We ran HSE06 on Y6Sb5Se (No. 12) and found that its density of states N(E) averaged over approximately E_F ± 0.4 eV is 0.170 states/eV per atom. When Fe at the Cu position (FeCu) in GeCu2O4 (No. 15) (1 out of 8) is calculated with r2SCAN+rVV10 (remark: doubtful: the moment doesn't fit the electron count, so bands are partly filled on this k-mesh), the cell spin magnetic moment is 3.511 Bohr magnetons and the maximum atom-resolved spin moment is 3.744 Bohr magnetons. When SrAg2S2 (No. 164) is calculated with PBEsol, the bulk modulus B is 66 GPa. When Li2AgPSe4 (I-42m) is calculated with r2SCAN, the reciprocal of the direction-averaged inverse hole effective mass is 0.958 m₀, the median photon energy of the optical transitions is 5.285 eV and the mixing enthalpy with respect to I-42m Li3PSe4 and I-42m Ag3PSe4 is -9.792 meV atom⁻¹.